DFT results

At the GFN1-xTB (tight binding) level, 3R-NbS2 (R3m) (+0.5% biaxial strain in the (0001) plane) (remark: doubtful: it relaxed to a cell whose proportions differ from the given one's by over 8%) shows a density of states within about 0.2 eV of the Fermi level of 1.438 states/eV per atom, a mean Fermi velocity of 1.130 10⁵ m/s, an energy relative to the unstrained cell of 0.611 meV/atom and a mean in-plane stress, positive in tension of 0.694 GPa.